DFT results

r2SCAN+rVV10 predicts that Fm-3m TiN(100) on R-3m RbTbS2(10-14) has a shortest film–substrate distance of 2.49 Å and an interface dipole barrier of 0.282 eV.